First-principles data

Within DFT-r2SCAN, tantalum substituting for niobium (next to 2 Hf, 10 Nb and 2 Ti) in orthorhombic ordered Hf0.5Ti0.5Nb3 [Cmmm] (sublattice concentration 1/24) is found to have an a of 6.626 Å, a b lattice parameter of 9.443 Å, a lattice constant c of 4.682 Å, a mean distance between the dopant and its 14 nearest neighbours of 3.060 Å and a change in cell volume per atom of 0.030 %. monoclinic ordered PtS0.5Se1.5 [P2_1/m] was studied in DFT (LDA), where its average DOS within approximately ±0.4 eV of the Fermi level equals 0.219 states/eV per atom. A neutral vacant iridium site (next to 4 Cu and 8 Ir) in monoclinic CuIr3 [C2/m] (36-atom supercell, Ir-rich conditions) was studied in DFT-HSE06 (remark: doubtful: it includes the strain energy of another functional's geometry), where its ΔE_f equals 2.1 eV. A (001)-oriented surface of orthorhombic Al6Ir5 [Immm] (19.0 Å thick layer) was studied in DFT-PBEsol (remark: doubtful: the k-mesh, or the interpolation on it, may be too coarse), where its work function Φ equals 4.8 eV.